Computed values

Task: estimate the rev-vdW-DF2 result for Ca2RuIrGaSi (space group Pmm2).
Answer: density of states within about 0.4 eV of the Fermi energy 0.373 states/eV per atom

Q: What does DFT-r2SCAN give for orthorhombic CSi (space group I212121) (-1% biaxial strain in the (001) plane)?
A: The longest Si–neighbour distance in the first coordination sphere is 2.219 Å and the strain perpendicular to the (001) plane is 0.688 %.

Task: estimate the SOGGA11 result for tetragonal AgCuS4SiZn (space group I-4) (remark: doubtful).
Answer: hole effective mass (harmonic mean over directions) 0.566 m_e

Task: estimate the vdW-DF-C09 result for monoclinic B4N3P (space group Cm).
Answer: hole effective mass (harmonic mean over directions) 0.324 m_e

Task: estimate the DFT-r2SCAN result for cristobalite-type NOP (space group I212121).
Answer: lattice parameter a 4.447 Å, unit-cell edge length b 4.773 Å, cell parameter along the c axis 7.024 Å, ρ 2.717 g/cm³, nearest-neighbor distance averaged over all atoms 1.574 Å and smallest first-neighbour distance of phosphorus 1.563 Å

Task: estimate the MACE-MPA-0 (machine-learned potential) result for orthorhombic CHf3N2 (space group Immm) (remark: without LO-TO splitting).
Answer: maximum zone-center phonon frequency (no LO-TO splitting) 558 1/cm

Task: estimate the DFT-HSE06 result for monoclinic Cd3GaIn2P3Se3 (space group Cm) (-0.8% biaxial strain in the (010) plane).
Answer: lowest zone-center optical phonon frequency (negative if imaginary) 46.76 1/cm

Task: estimate the vdW-DF3-opt2 result for triclinic In2SeTe (space group P1).
Answer: cell volume per atom 29.6 Å^3/atom

Task: estimate the DFT-PBEsol result for trigonal C4Mo7V (space group P3m1).
Answer: cell volume per atom 12.1 Å^3/atom

Q: What does DFT-r2SCAN give for rhombohedral CNi3 (-1.2% biaxial strain in the (0001) plane) (remark: without LO-TO splitting)?
A: The maximum zone-center phonon frequency (no LO-TO splitting) is 694 1/cm.

Task: estimate the DFT-PBEsol result for Mg7HgO8 (space group R-3m) (remark: without LO-TO splitting).
Answer: maximum zone-center phonon frequency (no LO-TO splitting) 664 1/cm

Task: estimate the DFT-r2SCAN result for orthorhombic NaTe (space group Pbam).
Answer: cell volume per atom 28.9 Å^3/atom